At the rev-vdW-DF2//r2SCAN+rVV10 level, the reaction Ge2H6(g) + H* → GeH3* + GeH4(g) (exchange with a surface group; the molecule's Ge atom gives one of its own H atoms to the leaving group, and takes the surface's) at a surface Si atom on H-covered Si(001)-2×1, strained by −1.5% in its plane (2.29 nm² cell) (remark: not checked against measurements) shows a forward reaction barrier from the adsorbed state of 1.63 eV, an apparent activation energy (TS relative to the separated reactants) of 1.31 eV, a reverse reaction barrier relative to the adsorbed product state of 1.62 eV and an effective energy barrier including the desorption step (largest climb from any state to any later state) of 1.63 eV.

According to HSE06-D3(BJ)//r2SCAN+rVV10, the reaction O-H* + Ru(cymene)(chd) → O-Ru(chd)(cymene·H)* (Ru(cymene)(chd) = (1,3-cyclohexadiene)(p-cymene)ruthenium) on methylated amorphous SiO2 with 2.8 × 10¹⁴ Si-CH3/cm² and 1.4 × 10¹⁴ OH/cm² (SiOCH model) (1.45 nm² cell) (remark: r2SCAN+rVV10 missed its lab check on barriers; a lower path may exist; one patch of a glass that a learned potential made; the slab may have a lower form) has a transition-state energy relative to the adsorbed state of 1.87 eV and an apparent barrier (transition state vs. separated reactants) of 0.84 eV.